{"formula": "C₁₆H₁₅NO", "sg": "P1, triclinic", "xc": "r2SCAN+rVV10", "second-order elastic constant C24 [GPa]": 1.1, "second-order elastic constant C25 [GPa]": -1.3, "second-order elastic constant C26 [GPa]": -1.1, "second-order elastic constant C34 [GPa]": 0.3, "second-order elastic constant C35 [GPa]": -0.6, "second-order elastic constant C36 [GPa]": 0.2}
{"formula": "Co₂MnSi", "sg": "P4/mmm, tetragonal", "xc": "r²SCAN", "site-resolved magnetic moment (Co) [Bohr magnetons]": 1.09, "site-resolved magnetic moment (Mn) [Bohr magnetons]": 3.09, "site-resolved magnetic moment (Si) [Bohr magnetons]": -0.08, "measured": "Co2MnSi (Heusler, Fm-3m): ordered moment = 0.75 μB (for Co), ordered moment = 3.57 μB (for Mn)"}
{"formula": "La₂Rh₄As₃P", "sg": "P4̄m2, tetragonal", "xc": "r²SCAN", "La 5d PDOS at EF (states/eV/La atom)": 0.55, "La 4f PDOS at EF (states/eV/La atom)": 0.092, "Rh 4d PDOS at EF (states/eV/Rh atom)": 0.61, "As 4s PDOS at EF (states/eV/As atom)": 0.034, "As 4p PDOS at EF (states/eV/As atom)": 0.34, "P 3p PDOS at EF (states/eV/P atom)": 0.20}
{"formula": "C₄H₂₂Cl₃NdO₁₀", "sg": "P1̄, triclinic", "xc": "r2SCAN+rVV10", "a-axis hole effective mass [m0]": 3.0}
{"formula": "SrLaMnWO₆", "sg": "I4̄, tetragonal", "xc": "r2SCAN+U", "Sr-site Vzz [×10²¹ V/m²]": -8.88, "electric field gradient asymmetry η at the strontium nucleus": 0.00, "size of the Sr NMR quadrupolar coupling CQ [MHz]": 65.5, "highest zero-field quadrupole resonance frequency of the Sr nuclei [MHz]": 10.9, "La-site Vzz [×10²¹ V/m²]": -25.5, "electric field gradient asymmetry η at the lanthanum nucleus": 0.00}
{"formula": "ScCr2Al4", "sg": "I4/mmm", "xc": "r²SCAN", "magnetization M [μ_B/atom]": 0.02}
{"formula": "AuRhTe₄", "sg": "C2/m, monoclinic", "xc": "r2SCAN+rVV10", "ρλ along the worst axis [×10⁻¹⁶ Ω m²]": 53.0}
{"formula": "Na₄CeSc₃Se₈", "sg": "R3̄m, rhombohedral", "xc": "r²SCAN", "nearest-neighbour Sc–Se distance [Å]": 2.75, "nearest-neighbour Na–Se distance [Å]": 2.90, "nearest-neighbour Ce–Se distance [Å]": 2.91}
{"formula": "WH", "sg": "P6₃/mmc, hexagonal", "xc": "r²SCAN", "interband contribution to ε2 at 3 eV": 19, "interband contribution to ε2 at 5 eV": 16}
{"formula": "U3TiGe5", "sg": "P63/mcm", "xc": "r²SCAN", "6d orbital population per U atom (occupied states)": 2.9, "normalized first moment of the occupied U 6d projected density of states about EF [eV]": -3.21, "5f orbital population per U atom (occupied states)": 2.9, "normalized first moment of the occupied U 5f projected density of states about EF [eV]": -0.76, "3d orbital population per Ti atom (occupied states)": 2.9, "normalized first moment of the occupied Ti 3d projected density of states about EF [eV]": -1.62}
{"formula": "LiTlMnI4", "sg": "I-4", "xc": "r2SCAN+U+rVV10 shifted to the HSE06 gap", "RI at 589 nm (polarization ⊥ c)": 2.18, "refractive index nc at 589 nm": 2.06}
{"formula": "LaMg3Al2", "sg": "Immm", "xc": "r²SCAN", "interband contribution to ε2 at 3 eV": 12, "interband contribution to ε2 at 5 eV": 4.3}